DFT results

* beta1-Cu3Al (space group Fm-3m), dilute Ba solute: r²SCAN (remark: it replaces Al; with a chemical potential of -0.61 eV for the replaced atom) ΔH_sol (elemental solute reference) 4.46 eV
* WC-type NbN (space group P-6m2, no. 187), dilute Sn dopant: r²SCAN (remark: it replaces Nb; with a chemical potential of -1.63 eV for the replaced atom) ΔH_sol (elemental solute reference) 3.73 eV
* Ti2AlC MAX phase, dilute Y dopant: r²SCAN (remark: it replaces Al; with a chemical potential of -0.83 eV for the replaced atom) ΔH_sol (elemental solute reference) 0.91 eV
* alpha-MoSi2 (space group I4/mmm), dilute Nb solute: r²SCAN (remark: it replaces Mo; with a chemical potential of -1.41 eV for the replaced atom) ΔH_sol (elemental solute reference) -1.19 eV
* Ti2Ge3Si (space group C222_1, no. 20), dilute Pd dopant: r²SCAN (remark: it replaces Si; with a chemical potential of -0.27 eV for the replaced atom) ΔH_sol (elemental solute reference) 0.34 eV
* hexagonal Sb2Te (space group P-3m1, no. 164), dilute As dopant: r2SCAN+rVV10 (remark: it replaces Te; with a chemical potential of -0.22 eV for the replaced atom) ΔH_sol (elemental solute reference) -0.08 eV
* fcc Al, dilute La dopant: r²SCAN (remark: it replaces Al) ΔH_sol (elemental solute reference) 0.71 eV, solution energy at the solubility limit 2.64 eV, volume change 26.7 Å³ per solute atom, E_bind of the solute with its most strongly bound neighboring vacancy 0.62 eV
* Mg2Pt (space group I4/mcm, no. 140), dilute In dopant: r²SCAN (remark: it replaces Mg; with a chemical potential of -0.34 eV for the replaced atom) ΔH_sol (elemental solute reference) -0.12 eV
* face-centered cubic Pt, dilute P dopant: r²SCAN (remark: it replaces Pt) ΔH_sol (elemental solute reference) 0.35 eV, solution energy at the solubility limit 1.91 eV, volume change -1.6 Å³ per solute atom, E_bind of the solute with its most strongly bound neighboring vacancy 1.09 eV
* Nb3Se4 (space group P6_3/m, no. 176), dilute Cu dopant: r²SCAN (remark: it replaces Nb; with a chemical potential of -0.83 eV for the replaced atom) ΔH_sol (elemental solute reference) 1.04 eV
* ZrSi2-type HfSi2, dilute P dopant: r²SCAN (remark: it replaces Si; with a chemical potential of 0.0 eV for the replaced atom) ΔH_sol (elemental solute reference) 0.02 eV
* Ta5B6 (space group Cmmm, no. 65), dilute O-on-B substitution (OB): r²SCAN (remark: with a chemical potential of -0.49 eV for the replaced atom) ΔH_sol (elemental solute reference) -0.41 eV
* ZrNi2Zn20 (space group Fd-3m, no. 227), dilute S dopant: r²SCAN (remark: it replaces Zn; with a chemical potential of -0.14 eV for the replaced atom) ΔH_sol (elemental solute reference) 0.21 eV
* Mo2N (space group I41/amd), dilute In solute: r²SCAN (remark: it replaces Mo; with a chemical potential of 0.0 eV for the replaced atom) ΔH_sol (elemental solute reference) 1.64 eV
* B2 RuAl (space group Pm-3m), dilute Mo solute: r²SCAN (remark: it replaces Al; with a chemical potential of -1.42 eV for the replaced atom) ΔH_sol (elemental solute reference) -0.82 eV
* bcc Cr, dilute S dopant: r²SCAN (remark: it replaces Cr) ΔH_sol (elemental solute reference) 1.30 eV, solution energy at the solubility limit 3.09 eV, volume change -1.4 Å³ per solute atom, magnetic moment of the solute atom 0.1 μB
* Ti3W (space group Fm-3m, no. 225), dilute Mn dopant: r²SCAN (remark: it replaces W; with a chemical potential of -0.11 eV for the replaced atom) ΔH_sol (elemental solute reference) -0.78 eV
* Cu3SbSe4 (space group I-42m, no. 121), dilute Si dopant: r²SCAN (remark: it replaces Sb; with a chemical potential of -0.5 eV for the replaced atom) ΔH_sol (elemental solute reference) -1.51 eV
* anti-CdI2-type Ta2C, dilute Cr dopant: r²SCAN (remark: it replaces Ta; with a chemical potential of -0.64 eV for the replaced atom) ΔH_sol (elemental solute reference) 1.00 eV
* CrB-type YGe (space group Cmcm, no. 63), dilute Ta dopant: r²SCAN (remark: it replaces Y; with a chemical potential of -1.74 eV for the replaced atom) ΔH_sol (elemental solute reference) 0.66 eV
* Ba2IrO4 (space group I4/mmm, no. 139), dilute Ag dopant: r²SCAN (remark: it replaces Ir; with a chemical potential of -0.37 eV for the replaced atom) ΔH_sol (elemental solute reference) 0.85 eV
* Ca2RuO4 (space group P2_1/c, no. 14), dilute Cu dopant: r²SCAN (remark: it replaces Ru; with a chemical potential of -0.4 eV for the replaced atom) ΔH_sol (elemental solute reference) 0.50 eV
* β′-CuZn, dilute S dopant: r²SCAN (remark: it replaces Zn; with a chemical potential of -0.18 eV for the replaced atom) ΔH_sol (elemental solute reference) 1.08 eV
* Co2AlSi2 (space group P-3m1, no. 164), dilute As dopant: r²SCAN (remark: it replaces Si; with a chemical potential of -0.2 eV for the replaced atom) ΔH_sol (elemental solute reference) 0.83 eV